Compound & System & Method & Remark & E$_{vac}$ − E$_{VBM}$ [eV] \\
\hline
CdI$_{2}$ & free-standing 2D crystal, bilayer, parallel stacking, I above subsurface I & HSE06@PBE & - & 6.82 \\
InSe & sheet, two layers, parallel, Se over a hollow & DFT-HSE06 & - & 6.05 \\
SnBiSbTe$_{4}$ & free-standing 2D crystal & r2SCAN+rVV10 & doubtful & 5.29 \\
WSTe & free-standing 2D crystal, double layer, interlayer rotation 180°, S at the W top site & DFT (LDA) & doubtful & 3.38 \\
InS & free-standing 2D crystal, bilayer, one layer rotated by 180°, S directly above S & PBEsol+D3 & - & 6.33 \\
BiSbTe$_{3}$ & free-standing 2D crystal, bilayer, 180° twist, Te above subsurface Te & r2SCAN+D3(BJ) & doubtful & 4.84 \\
InTe & free-standing 2D crystal, bilayer, one layer rotated by 180°, Te directly above Te & PBE+D3(BJ) & - & 5.18 \\
Bi$_{2}$Te$_{2}$Se & free-standing 2D crystal, bilayer, one layer rotated by 180°, Te directly above Te & DFT-HSE06 & - & 5.50 \\
GeBrI & free-standing 2D crystal, double layer, interlayer rotation 180°, I at the Ge top site & rev-vdW-DF2 & doubtful & 6.60 \\
ordered InTe$_{0.5}$Se$_{0.5}$ & free-standing 2D crystal, double layer, interlayer rotation 180°, Se at the Te top site & DFT-r2SCAN & doubtful & 5.25 \\
GeScSbSe$_{4}$ & free-standing 2D crystal, parallel-stacked bilayer, Se on top of Se & DFT (LDA) & - & 5.17 \\
InGaS2 & sheet, two layers, turned 180°, S over a hollow & DFT (LDA) & doubtful & 5.87 \\
WSeTe & free-standing 2D crystal, double layer, interlayer rotation 180°, Te at the Se top site & PBE+D3(BJ) & doubtful & 5.26 \\
PtSSe & free-standing 2D crystal, parallel bilayer, S-on-Se stacking & DFT-PBE & doubtful & 4.92 \\
SnSb$_{2}$Te$_{4}$ & free-standing 2D crystal, bilayer, one layer rotated by 180°, Te directly above Te & DFT-r2SCAN & - & 4.90 \\
HgGeSe$_{2}$ & free-standing 2D crystal & HSE06@PBE & doubtful & 5.99 \\
MnBi$_{2}$Te$_{4}$ & free-standing 2D crystal, parallel-stacked bilayer, Te on top of Te & vdW-DF-cx & - & 4.58 \\
BiSbSe$_{3}$ & free-standing 2D crystal, double layer, interlayer rotation 180°, Se at the Sb top site & PBE+D4 & doubtful & 5.34 \\
MoTe$_{2}$ & free-standing 2D crystal, double layer, interlayer rotation 180°, Te at the Mo top site & DFT-r2SCAN & - & 4.97 \\
BiSbSTe$_{2}$ & free-standing 2D crystal, parallel bilayer, Te-on-S stacking & PBE+D3 & doubtful & 4.93 \\
MoSe$_{2}$ & free-standing 2D crystal & PBE+D2 & - & 5.30 \\
GaSe & free-standing 2D crystal, double layer, interlayer rotation 180°, Se at the Ga top site & r2SCAN+D3(BJ) & - & 5.76 \\
PtSe2 & sheet, two layers, parallel, Se over Pt & DFT-r2SCAN & - & 5.41 \\
WSe$_{2}$ & free-standing 2D crystal & r2SCAN+rVV10 & - & 5.31 \\